First-principles data

bare monoclinic HfO2(-111), Cl atom (bonded to Hf of the surface) of reacted NbCl5 (split into Cl4Nb (on Hf and O) and Cl (on Hf)), coverage 0.76 per nm² | r2SCAN on r2SCAN+rVV10 geometries (remark: other products may be lower) | Bader charge of Cl (ground state) -0.65 e | Bader charge of Cl (with the core hole, counting its charge) 0.07 e | adsorbate's gain of Bader electrons with the core hole (which overstates the charge transfer) 0.21
AlN(10$\bar{1}$0) with one NH$_2$ on each surface Al atom and one H on each surface N atom, Cl atom (bonded to Al) of intact adsorbed AlCl3, surface concentration Γ = 1.08 nm⁻² | r2SCAN on r2SCAN+rVV10 geometries | Bader charge of Cl (ground state) -0.81 e | Bader charge of Cl (with the core hole, counting its charge) 0.03 e | adsorbate's gain of Bader electrons with the core hole (which overstates the charge transfer) 0.14
hydroxylated hexagonal La2O3(0001), with 10.0 OH per nm², Cl atom (bonded to Hf, and to 2 La of the surface) of intact adsorbed HfCl4, coverage 0.83 per nm² | r2SCAN on r2SCAN+rVV10 geometries (remark: one of several forms of this termination; the surface is metastable, as it has a lower form; a bond of the surface opens) | Bader charge of Cl (ground state) -0.74 e
Si(100)-(2×1) with two H atoms per dimer, one at each end, Cl atom (in Cl4HMo; bonded to Mo; 2.3 Å above the adsorbate-free surface's top heavy atom; one of 3 alike) of reacted MoOCl4 (split into Cl4Mo (on H) and O (on Si)), surface concentration Γ = 0.85 nm⁻² | r2SCAN on r2SCAN+rVV10 geometries (remark: other products may be lower) | Bader charge of Cl (ground state) -0.49 e | Bader charge of Cl (with the core hole, counting its charge) 0.07 e | adsorbate's gain of Bader electrons with the core hole (which overstates the charge transfer) 0.16
(3OH + H$_2$O)/GaN(0001) with one adsorbate on each top-layer Ga, Cl atom (bonded to Ga of the surface; accepting an H bond from O) of reacted SiMe3Cl (split into C3H10OSi (with OH from the slab, with no bond to the surface) and Cl (on Ga)), surface concentration Γ = 0.95 nm⁻² | r2SCAN on r2SCAN+rVV10 geometries (remark: the slab has an unscreened polarization field; the surface is metastable, as it has a lower form; other products may be lower) | Bader charge of Cl (ground state) -0.63 e | Bader charge of Cl (with the core hole, counting its charge) 0.07 e | adsorbate's gain of Bader electrons with the core hole (which overstates the charge transfer) 0.27
clean (101) face of TiO$_2$ in the anatase structure, Cl atom (bonded to Ti of the surface) of reacted SiH2Cl2 (split into ClH2Si (on O and Ti) and Cl (on Ti)), surface concentration Γ = 0.86 nm⁻² | r2SCAN on r2SCAN+rVV10 geometries (remark: other products may be lower) | Bader charge of Cl (ground state) -0.59 e | Bader charge of Cl (with the core hole, counting its charge) 0.06 e | adsorbate's gain of Bader electrons with the core hole (which overstates the charge transfer) 0.30
monoclinic zirconium dioxide (space group P2$_1$/c), complex formed by a Cl substitutional on O and a Ge substitutional on Zr, charge -1, on the O site with 3 Zr at 2.05 to 2.16 Å, atom: Cl with 4 Zr at 2.40 to 3.24 Å, 1 Ge at 2.49 Å and 6 O at 2.74 to 2.97 Å, part of the defect | r2SCAN | Bader charge of Cl (ground state) -0.69 e